Calculated properties

adsorbed CH$_3$C(C)C(CH$_3$)CHO on Ru(10$\bar{1}$5); r2SCAN+rVV10//rev-vdW-DF2 (remark: the same calculation in rev-vdW-DF2 missed its lab check); E$_{form}$ (ref. CH$_4$(g), H$_2$O(g), H$_2$(g)) 4.31 eV
RhO(chd) adsorbed on Rh(211), chd: 1,3-cyclohexadiene; r2SCAN+rVV10//rev-vdW-DF2 (remark: the same calculation in rev-vdW-DF2 missed its lab check; the slab's lower magnetic state isn't used); formation energy w.r.t. Rh(s) + CH$_4$(g) + H$_2$O(g) + H$_2$(g) 5.00 eV
Ta(HCl)(NH$_2$)/ε-TaN(10$\bar{1}$1) (N-terminated surface); optB88-vdW//rev-vdW-DF2 (remark: the same calculation in rev-vdW-DF2 missed its lab check; some starts fell apart, so it may be short-lived); formation energy w.r.t. Ta(s) + HCl(g) + NH$_3$(g) + H$_2$(g) -1.24 eV
F_O in a-InGaZnO$_4$ (cooling rate 3 K/ps), E$_F$ = E$_C$, μ = ½E(F$_2$) and ½E(O$_2$), site with original d(O–Ga) = 1.87 Å, d(O–Zn) = 2.06 Å, d(O–In) = 2.12 Å; HSE06 (relaxed in HSE06) (remark: a learned potential made the glass; not checked against measurements; one site in one model; includes a lasting rearrangement of the glass); energy required to form the defect in charge state +1 -1.09 eV
adsorbed Zn(C$_2$H$_5$)$_2$F on Mo(110); optB88-vdW//rev-vdW-DF2 (remark: the same calculation in rev-vdW-DF2 missed its lab check; a bond is so stretched that an adsorbate may be little more than its pieces; some starts fell apart, so it may be short-lived); formation energy w.r.t. Zn(s) + CH$_4$(g) + HF(g) + H$_2$(g) 0.86 eV
H interstitial near the SiO$_2$/4H-SiC(1$\bar{1}$00) interface, 2.3 Å into the amorphous SiO2 from interface 1, bonded to 1 O at charge +1, bonded to 1 O at charge -1, Fermi level at the VBM of 4H-SiC, against H2 molecules; DFT-r2SCAN (remark: one site in one model; its depth differs with its charge; not checked against measurements); formation energy of the +1 charge state -0.51 eV
cyclo-C(CHC)CCHCHCH adsorbed on Ir(111); RPBE//rev-vdW-DF2 (remark: the same calculation in rev-vdW-DF2 missed its lab check); formation energy relative to CH$_4$(g) and H$_2$(g) 9.74 eV
adsorbed CH on Co/Si-terminated CoSi$_2$(110); rev-vdW-DF2 (remark: this method missed its lab check); formation energy relative to CH$_4$(g) and H$_2$(g) 1.05 eV
interstitial H near the interface of Al2O3 on As-terminated In0.5Ga0.5As(001), 1.2 Å into the In0.5Ga0.5As from interface 2, the lower As-terminated (001) face of In0.5Ga0.5As against Al2O3, bonded to 1 As at charge +1, bonded to 1 As at charge -1, Fermi level at the VBM of In0.5Ga0.5As, against H2 molecules; HISS (remark: one site in one model; includes a wider rearrangement of the stack; not checked against measurements); formation energy of the -1 charge state 0.68 eV
interstitial H near the interface of amorphous HfO2 on amorphous In3GaZn2O8, 0.2 Å into the amorphous HfO2 from interface 1, bonded to 1 O at charge +1, bonded to 1 In + 1 Zn at charge -1, Fermi level at the VBM of amorphous In3GaZn2O8, against H2 molecules; HISS (remark: one site in one model; not checked against measurements); formation energy of the +1 charge state -3.38 eV; formation energy of the -1 charge state 3.52 eV
interstitial H near the interface of amorphous SiO$_2$ on amorphous InGaZnO$_4$ (model 2), depth 2.0 Å in a-SiO$_2$ from interface 2, 1 O bonds at charge +1, 1 Ga + 1 In bonds at charge -1, Fermi level at the a-InGaZnO$_4$ valence-band maximum, referenced to H$_2$ molecules; HISS (remark: one site in one model; its depth differs with its charge; not checked against measurements); formation energy of the -1 charge state 4.17 eV